{"formula": "In4NP2As", "sg": "Amm2", "xc": "PET-OMAD-S (machine-learned potential)", "volume [Å³ per atom]": 23.3}
{"formula": "WC-type RuB", "case": "+3.6% biaxial strain in (11-20), no Poisson relaxation", "xc": "PBEsol", "lowest optical phonon at the zone centre (negative if imaginary) [cm⁻¹]": 459.0}
{"formula": "Pt2 Ru1 Zn1", "sg": "I-4m2", "xc": "PET-OMat-S (machine-learned potential)", "remark": "without LO-TO splitting", "highest zone-center phonon frequency [cm⁻¹]": 215}
{"formula": "Pd1 V5", "sg": "Cmmm", "case": "-1.5% [001] uniaxial strain", "xc": "SevenNet-l3i5 (machine-learned potential)", "lowest optical phonon at the zone centre (negative if imaginary) [cm⁻¹]": -61.21}
{"formula": "Hf2 Si1", "sg": "I4/mcm", "case": "+2.4% biaxial strain in (001), no Poisson relaxation", "xc": "HSEsol", "remark": "without LO-TO splitting", "highest zone-center phonon frequency [cm⁻¹]": 335}
{"formula": "hcp Fe", "sg": "P63/mmc", "case": "-0.75% biaxial strain in the (11-20) plane", "xc": "LDA", "remark": "without LO-TO splitting", "highest zone-center phonon frequency [cm⁻¹]": 366}
{"formula": "Al1 As1 H1 Na1", "sg": "P63mc", "case": "+2% [11-20] uniaxial strain, lateral dimensions fixed", "xc": "HSE06", "calculated smallest direct gap [eV]": 3.183}
{"formula": "Hf1 Mg1 O3", "sg": "Cmcm", "xc": "r2SCAN", "highest zone-centre vibration of the computed cell [cm⁻¹]": 702.2}
{"formula": "B2 Ir2 La1 N2 Y1", "sg": "P4mm", "xc": "r2SCAN", "volume [Å³ per atom]": 13.6}
{"formula": "Ag2 Hg1 S3 Se1 Sn1", "sg": "Cm", "xc": "HSE06", "volume [Å³ per atom]": 25.7}
{"formula": "Fe5Sn", "sg": "P-3m1", "xc": "optB88-vdW", "net magnetic moment [μB per atom]": 1.88}
{"formula": "Cu1 In1 Pd4", "sg": "P3m1", "xc": "SevenNet-0 (machine-learned potential)", "shear modulus (Hill average) [GPa]": 35.84, "Young's modulus (Hill average) [GPa]": 98.52, "elastic constant C11 [GPa]": 172.9, "elastic constant C12 [GPa]": 124.7, "elastic constant C13 [GPa]": 93.69, "elastic constant C33 [GPa]": 206.7}